r2SCAN+U run on nickel vanadium oxide Ni₂V₂O₇ (P2₁/c, No. 14) finished: lowest optical vibration at Γ = 111 cm⁻¹